First-principles data

compound & symmetry & case & functional & remark & result \\
\hline
TiClI₂ & Ama2 & - & PBEsol+DMFT & - & highest long-lived on-site d-electron moment in the paramagnetic (PM) phase 0.845 μB; largest instantaneous d-electron local moment 1.527 μB \\
Ti-Cr-Ir compound TiCrIr₆ & P4/mmm & - & PBEsol+DMFT & - & highest long-lived on-site d-electron moment in the paramagnetic (PM) phase 0.770 μB; largest instantaneous d-electron local moment 2.192 μB \\
Ta5Pd & P-1 & - & PBEsol+DMFT & - & highest long-lived on-site d-electron moment in the paramagnetic (PM) phase 0.000 μB; largest instantaneous d-electron local moment 0.866 μB; quasiparticle mass enhancement 1.005 \\
magnesium scandium titanium sulfide MgScTiS₄ & Imma & F_S center (next to 1 Mg, 1 Sc and 2 Ti), 6.25% F & PBEsol+DMFT & - & highest long-lived on-site d-electron moment in the paramagnetic (PM) phase 1.029 μB; largest instantaneous d-electron local moment 1.681 μB \\
Ni₂Si (dinickel silicide) & P-62m & Al_Si center (11-fold site), 1 in 9 & PBEsol+DMFT & - & highest long-lived on-site d-electron moment in the paramagnetic (PM) phase 0.049 μB; largest instantaneous d-electron local moment 0.979 μB \\
LaMn2BSi2 & P4/mmm & - & PBEsol+DMFT & - & highest long-lived on-site d-electron moment in the paramagnetic (PM) phase 0.725 μB; largest instantaneous d-electron local moment 1.988 μB \\
FePt5 & P-62m & - & PBEsol+DMFT & - & highest long-lived on-site d-electron moment in the paramagnetic (PM) phase 2.973 μB; largest instantaneous d-electron local moment 3.100 μB \\
Co-Al compound Co₃Al₄ & R-3m & - & PBEsol+DMFT & - & highest long-lived on-site d-electron moment in the paramagnetic (PM) phase 0.163 μB; largest instantaneous d-electron local moment 1.338 μB; quasiparticle mass enhancement 1.344 \\
FeSn₂ (iron distannide) & Fmmm & - & PBEsol+DMFT & - & highest long-lived on-site d-electron moment in the paramagnetic (PM) phase 1.180 μB; largest instantaneous d-electron local moment 2.008 μB \\
cobalt copper sulfide Co₃CuS₈ & R-3 & Se_S center (next to 3 Co and 1 S), 1 in 16 & PBEsol+DMFT & - & highest long-lived on-site d-electron moment in the paramagnetic (PM) phase 0.589 μB; largest instantaneous d-electron local moment 1.468 μB \\
Rh-Cu compound Rh₃Cu & I4/mmm & Li_Cu center, 1 in 8 & PBEsol+DMFT & - & highest long-lived on-site d-electron moment in the paramagnetic (PM) phase 0.134 μB; largest instantaneous d-electron local moment 1.289 μB \\
Sr3HfNb2O9 & P4/mmm & - & PBEsol+DMFT & - & highest long-lived on-site d-electron moment in the paramagnetic (PM) phase 0.139 μB; largest instantaneous d-electron local moment 1.492 μB \\
Ti-V-Co compound Ti₃VCo₄ & P4/mmm & - & PBEsol+DMFT & - & highest long-lived on-site d-electron moment in the paramagnetic (PM) phase 0.668 μB; largest instantaneous d-electron local moment 2.045 μB; quasiparticle mass enhancement 1.889 \\
NiBa₃N₂O & P4/mmm & neutral v_O center, 28-atom cell & PBEsol+DMFT & - & highest long-lived on-site d-electron moment in the paramagnetic (PM) phase 0.525 μB; largest instantaneous d-electron local moment 1.060 μB \\
iron aluminum germanide Fe₆AlGe & P-6m2 & Co_Fe center (site 1 of 2), 1 in 18 & PBEsol+DMFT & - & highest long-lived on-site d-electron moment in the paramagnetic (PM) phase 1.661 μB; largest instantaneous d-electron local moment 2.269 μB \\
titanium platinum phosphide TiPt₅P & P4/mmm & - & PBEsol+DMFT & - & highest long-lived on-site d-electron moment in the paramagnetic (PM) phase 0.241 μB; largest instantaneous d-electron local moment 1.571 μB \\
ordered Hf₀.₅Ti₂.₅ZrO & I4/mmm & - & PBEsol+DMFT & - & highest long-lived on-site d-electron moment in the paramagnetic (PM) phase 0.170 μB; largest instantaneous d-electron local moment 1.623 μB; quasiparticle mass enhancement 1.172 \\
ordered Mo₀.₅W₀.₅Ga₂SbO₈ & Immm & - & PBEsol+DMFT & - & highest long-lived on-site d-electron moment in the paramagnetic (PM) phase 1.399 μB; largest instantaneous d-electron local moment 1.960 μB \\
manganese iron germanide Mn₅FeGe₃ & P6₃/mcm & - & PBEsol+DMFT & - & highest long-lived on-site d-electron moment in the paramagnetic (PM) phase 3.095 μB; largest instantaneous d-electron local moment 3.362 μB \\
scandium chromium sulfide ScCrS₃ & R-3 & - & PBEsol+DMFT & - & highest long-lived on-site d-electron moment in the paramagnetic (PM) phase 3.089 μB; largest instantaneous d-electron local moment 3.303 μB \\
Co4PdPt4Ni4 & I4/m & - & PBEsol+DMFT & - & highest long-lived on-site d-electron moment in the paramagnetic (PM) phase 1.288 μB; largest instantaneous d-electron local moment 1.791 μB; quasiparticle mass enhancement 2.503 \\
MgCu2V2O8 & C2/m & F substituting for O (next to 2 Cu and 1 V), 1 in 16 & PBEsol+DMFT & not the ground state & highest long-lived on-site d-electron moment in the paramagnetic (PM) phase 0.858 μB; largest instantaneous d-electron local moment 1.631 μB \\
ordered NbWS₂.₅Se₁.₅ & P1 & Cl_Se center (site 1 of 3), 1 in 6 & PBEsol+DMFT & - & highest long-lived on-site d-electron moment in the paramagnetic (PM) phase 0.198 μB; largest instantaneous d-electron local moment 1.695 μB \\
alpha-MoB2 & P6/mmm & K substituting for Mo, 1 in 8 & PBEsol+DMFT & - & highest long-lived on-site d-electron moment in the paramagnetic (PM) phase 0.188 μB; largest instantaneous d-electron local moment 1.747 μB \\